Compound & Symmetry & System & Functional & Bond length N-O (at the defect) [Å] \\
\hline
ordered Hf0.5Zr0.5O2 & Pc & La on the Hf site paired with N on the O site (La_Hf–N_O), C1-symmetry defect of charge 0 at a 4-fold coordinated oxygen site, polar orthorhombic structure with alternating (001) layers of hafnium and zirconium & PBEsol at r²SCAN's lattice & 1.501 \\